PET-OMAD-S (machine-learned potential) gives neutral W on the Nb site in niobium tungsten selenide NbWSe4 (space group P-6m2) (24-atom supercell, referenced to the pure elements) (remark: doubtful: it includes the strain energy of another functional's geometry) a formation energy of 0.84 eV. PET-OMAD-S (machine-learned potential) gives the neutral Hf vacancy in HfSiTe (hafnium silicon telluride) (space group P4/nmm) (24-atom supercell, referenced to the pure elements) (remark: doubtful: it includes the strain energy of another functional's geometry) a formation energy of 4.29 eV. PET-OMat-S (machine-learned potential) gives a neutral Hf-on-Ge antisite (site 2 of 2) in HfZrGe2O8 (space group I-4) (24-atom cell, from the pure elements) a formation energy of -5.11 eV. rSCAN predicts that the neutral P vacancy (site 3 of 6) in indium gallium phosphide InGa5P6 (space group P1) (24-atom supercell, referenced to the pure elements) (remark: doubtful: it includes the strain energy of another functional's geometry) has a formation energy of 3.57 eV.